First-principles data

SrCu$_2$ZnO$_4$ (P4/mmm, #123) was studied in DFT (r2SCAN), where its magnetization M equals 0.00 μ_B/atom.